First-principles data

r²SCAN run on Cu2V in P4/nmm, tetragonal finished: lowest plasma frequency of any direction = 4.07 eV, highest plasma frequency of any direction = 6.02 eV, plasma frequency along a = 6.02 eV, plasma frequency along b = 6.02 eV, plasma frequency along c = 4.07 eV, root-mean-square Fermi velocity = 5.70 10⁵ m/s